With r2SCAN+rVV10, we obtain for Li_Cd in α-cadmium diphosphide (substituted fraction x = 1/8) a ΔE_sub of 0.2 eV.
Calculations on Sc_Zr (site 4 of 6) in IrZr10Sb5 in C2, No. 5 (substituted fraction x = 1/20) with DFT (PBEsol) yield a ΔE_sub of -0.1 eV.
Calculations on Ge_S in famatinite Cu3SbS4 in I-42m, No. 121 (substituted fraction x = 1/16) with hybrid DFT (HSE06) yield a ΔE_sub of 2.2 eV.
Calculations on Zn substituting for Ga in Mg4RhGa in I4/mcm (1 in 4) with DFT (PBEsol) (remark: doubtful) yield a ΔE_sub of 0.3 eV.
With BEEF-vdW, we obtain for Mn_Rh in RhTeBr in P3m1, No. 156 (substituted fraction x = 1/9) a ΔE_sub of 0.1 eV.
With DFT (r2SCAN), we obtain for Ge_Si in Co3Si in I4/mcm, No. 140 (substituted fraction x = 1/8) (remark: doubtful: the cell isn't fully relaxed) a ΔE_sub of 0.9 eV.
With OFR2, we obtain for Ba_La in RhLaMgGe2 in I-4m2, No. 119 (substituted fraction x = 1/5) (remark: doubtful: it includes the strain energy of another functional's geometry) a ΔE_sub of 1.5 eV.
Calculations on O_F (next to 1 Mn and 1 Ti) in MnTi2F9 in P-3m1, No. 164 (substituted fraction x = 1/27) with DFT (r2SCAN) yield a ΔE_sub of 0.5 eV.
With DFT (r2SCAN), we obtain for Pt_Ti in L21 AlCo2Ti (substituted fraction x = 1/8) a ΔE_sub of 1.4 eV.
Calculations on Ag substituting for Na in RbNaS in P4/nmm (1 in 8) with DFT (r2SCAN) yield a ΔE_sub of 1.6 eV.
Calculations on In_Fe in B2 iron monosilicide (substituted fraction x = 1/16) with DFT (PBEsol) yield a ΔE_sub of 6.4 eV.
Calculations on Tl_Sn (next to 4 Si) in Sn3Ge3Si2 in Pmm2, No. 25 (substituted fraction x = 1/12) with hybrid DFT (HSE06) (remark: doubtful: it includes the strain energy of another functional's geometry) yield a ΔE_sub of 1.0 eV.
Calculations on Pt_Ru in In3RuBa in R-3m, No. 166 (substituted fraction x = 1/7) with DFT (PBEsol) yield a ΔE_sub of -0.8 eV.
With DFT (r2SCAN), we obtain for Ti_Ir in rutile iridium(IV) oxide (substituted fraction x = 1/8) (remark: doubtful) a ΔE_sub of -6.7 eV.
Calculations on Bi_As (next to 4 Ga) in Ga2In2BAs5 in I-4m2, No. 119 (substituted fraction x = 1/25) with r2SCAN+SOC yield a ΔE_sub of 1.4 eV.
Calculations on Mn_Cu in Al5CuHf in P4/mmm, No. 123 (substituted fraction x = 1/4) with r2SCAN+rVV10 yield a ΔE_sub of -0.9 eV.
Calculations on Sb_W in MoWSe2Te2 in P-3m1, No. 164 (substituted fraction x = 1/6) with hybrid DFT (HSE06) (remark: doubtful: it includes the strain energy of another functional's geometry) yield a ΔE_sub of 3.6 eV.
With hybrid DFT (HSE06), we obtain for a vanadium-on-Fe substitution in FeLa2LiO6 in R-3, No. 148 (substituted fraction x = 1/4) (remark: not the ground state; doubtful: it includes the strain energy of another functional's geometry) a ΔE_sub of -4.8 eV.
With DFT (r2SCAN), we obtain for Re substituting for W in Ti3WAl2 in P4/mmm (1 in 4) a ΔE_sub of -0.9 eV.
Calculations on Ca_Ag (site 4 of 4) in CdAg4Ge2S7 in Cc, No. 9 (substituted fraction x = 1/8) with DFT (r2SCAN) yield a ΔE_sub of -2.7 eV.
Calculations on In substituting for Ge in Fe5Ge3 in P63/mcm (1 in 12) with optB86b-vdW (remark: doubtful: it includes the strain energy of another functional's geometry) yield a ΔE_sub of 0.8 eV.
Calculations on Be substituting for Sb (site 2 of 3) in SbTe in P-3m1 (1 in 18) with DFT (r2SCAN) (remark: doubtful: it includes the strain energy of another functional's geometry) yield a ΔE_sub of 0.1 eV.
With hybrid DFT (HSE06), we obtain for Fe_Ir in CoIrSr2Si2 in P-4m2, No. 115 (substituted fraction x = 1/4) (remark: doubtful: it includes the strain energy of another functional's geometry) a ΔE_sub of 2.8 eV.
Calculations on Ba_La in Pd4LaCa3 in P4/mmm, No. 123 (substituted fraction x = 1/4) with PET-MAD-S 1.6 (machine-learned potential) yield a ΔE_sub of 0.7 eV.